formula & space group & case & functional & remark & result \\
\hline
beryllium chromium oxide (Be$_{19}$CrO$_{20}$) & #115 & - & r²SCAN+U & - & shear elastic modulus 148 GPa; tensile modulus 362 GPa \\
B3 BeTe & - & - & r2SCAN & - & shear elastic modulus 43 GPa; tensile modulus 103 GPa \\
Y$_2$GeSe & #166 & - & r2SCAN & - & E$_f$ -1.6 eV atom⁻¹ \\
TlPb$_6$MnFeSi$_6$O$_{21}$ & #148 & - & r2SCAN & - & bulk elastic modulus 51 GPa \\
RbSbTeSe & #1 & (100) surface & r²SCAN+rVV10 & may be polar & surface energy per unit area 0.3 J m-2 \\
LiAl$_4$O$_5$(OH)$_3$ & #160 & - & r²SCAN, of the electrons alone, at long wavelengths & - & refractive index anisotropy (Δn) 0.057; refractive index n 1.694 \\
magnesium platinum hydride (Mg$_4$Pt$_3$H$_5$) & #107 & - & r2SCAN & - & magnetic moment 0.0 μB per atom \\
Ge$_5$SbTe$_4$ & #139 & start: r²SCAN & G0W0@r²SCAN & - & inelastic lifetime τ of 2 eV electrons in the G0W0 approximation 16.5 fs; electron inelastic mean free path λ at 2 eV in the G0W0 approximation 22.0 nm; τ$_h$ at 2 eV (G₀W₀) 11.4 fs; hot-hole inelastic mean free path λ$_h$ at 2 eV from one-shot GW 11.2 nm; electron inelastic mean free path λ at 5 eV in the G0W0 approximation 3.1 nm \\
calcium nitride (Ca$_3$N$_2$) & #12 & - & r2SCAN & - & atomic volume 17 Å³/atom \\
Ti5Ge2N8 & Cmmm & - & r²SCAN, for the best-conducting or the mean polarisation & above a zero of ε1 at 1.99 eV that is too damped to count & first plasmon energy E$_p$ (best-conducting or mean polarisation) 13.35 eV \\
beryllium cadmium zinc arsenide (BeCd$_2$ZnAs$_8$) & #21 & - & HSE06 & - & calculated energy gap 1.4 eV \\
Rb$_3$Na$_2$Hg$_9$ intermetallic & #71 & - & r2SCAN & - & atomic volume 31 Å³/atom \\
GaPO3ClF & P3 & - & r²SCAN+rVV10 & - & atomic volume 19 Å³/atom \\
ScS & P63/mmc & (10-12) surface & r²SCAN+rVV10 & - & surface energy per unit area 1.3 J m-2 \\
LuMn$_4$Be$_{10}$SiAs$_9$ & #8 & - & r2SCAN & - & E$_f$ -0.3 eV atom⁻¹ \\
TlSb2I3 & C2/m & - & r²SCAN+rVV10 & - & E$_f$ -0.4 eV atom⁻¹ \\